{"compound": "monoclinic Cs3AsO3S", "space_group": "P21/m, No. 11", "method": "HSE06", "calculated minimum vertical gap between the valence and conduction bands [eV]": 4.88, "calculated band gap including spin-orbit coupling [eV]": 4.87}
{"compound": "Pt5CuZn4", "space_group": "P4/mmm", "method": "r²SCAN", "Drude plasma energy ħΩ_p [eV]": 7.16, "RMS Fermi velocity [×10⁵ m/s]": 10.5, "ρ0 × λ [×10⁻¹⁶ Ω m²]": 10.5, "minimum plasma frequency [eV]": 6.91, "maximum plasma frequency [eV]": 7.64, "ρ × λ (best axis) [×10⁻¹⁶ Ω m²]": 10.3}